First-principles data

r²SCAN+U and HSE06 predicts that In<sub>2</sub>MnZnO<sub>6</sub> (R3, no. 146) has a largest ω<sub>LO</sub> among the polar modes of 670 1/cm. DFT-r2SCAN predicts that NbMg<sub>2</sub>LaN<sub>4</sub> (Pmn2<sub>1</sub>, no. 31) (300 K) has a median free path of the heat carriers of 110 nm, a median group speed of heat-conducting phonon modes of 3.1 km s⁻¹ and a thermal-conductivity-weighted median phonon lifetime of 32 ps.